DFT results

Calculations on the (110) facet of Mg3Zn2In [P4/mmm, no. 123] (6.9 Å thick film) with r²SCAN+SOC yield a calculated electronic band gap of 0.0 eV.
Calculations on PdTeI [P4_2/mmc, no. 131] with hybrid DFT (HSE06) yield a calculated electronic band gap of 0.0 eV.
With HISS, we obtain for the (001) facet of SrGa2Al [Pnma, no. 62] (11.4 Å thick film) a calculated electronic band gap of 0.0 eV.
Calculations on the (010) facet of Sr3Mg2Au3Sn [Amm2, no. 38] (13.5 Å thick film) with N12 yield a calculated electronic band gap of 0.0 eV.